HfVCr4 [F-43m] by r²SCAN → average Bader volume of Hf 13.4 Å3, average Bader volume of V 11.8 Å3, average Bader volume of Cr 13.9 Å3
Nd2Al3Ge4 [Cmce] by r²SCAN → average Bader volume of Nd 20.1 Å3, average Bader volume of Al 10.3 Å3, average Bader volume of Ge 27.6 Å3
IrHf₃N [Cmcm, #63] by r²SCAN → average Bader volume of Hf 14.0 Å3, average Bader volume of Ir 27.4 Å3, average Bader volume of N 12.1 Å3
FeCoGaSi [F-43m] by r²SCAN → average Bader volume of Fe 11.0 Å3, average Bader volume of Co 11.3 Å3, average Bader volume of Ga 10.2 Å3, average Bader volume of Si 11.4 Å3
AgCs₂F₄ [Cmce, #64] by r²SCAN → average Bader volume of Cs 35.1 Å3, average Bader volume of Ag 14.7 Å3, average Bader volume of F 15.5 Å3
HfZrMnCo [F-43m] by r²SCAN → average Bader volume of Hf 14.5 Å3, average Bader volume of Zr 14.0 Å3, average Bader volume of Mn 17.5 Å3, average Bader volume of Co 17.4 Å3
ZnAu₃Sc₄ [R3̄m, #166] by r²SCAN → average Bader volume of Sc 11.3 Å3, average Bader volume of Au 29.2 Å3, average Bader volume of Zn 21.0 Å3
La2Ga2Al [P4/mbm] by r²SCAN → average Bader volume of La 24.5 Å3, average Bader volume of Ga 25.9 Å3, average Bader volume of Al 25.2 Å3
AlMnSc [Amm2, #38] by r²SCAN → average Bader volume of Sc 12.5 Å3, average Bader volume of Mn 20.3 Å3, average Bader volume of Al 19.6 Å3
C₄H₄N₆S₂ [C2/c, #15] by r2SCAN+rVV10 → average Bader volume of C 7.4 Å3, average Bader volume of H 4.1 Å3, average Bader volume of N 14.2 Å3, average Bader volume of S 24.4 Å3
RuMn₂MgC [P4/mmm, #123] by r²SCAN → average Bader volume of Mg 5.7 Å3, average Bader volume of Mn 14.3 Å3, average Bader volume of Ru 21.6 Å3, average Bader volume of C 9.9 Å3
AlZnCa₂ [Amm2, #38] by r²SCAN → average Bader volume of Ca 16.7 Å3, average Bader volume of Zn 36.7 Å3, average Bader volume of Al 36.6 Å3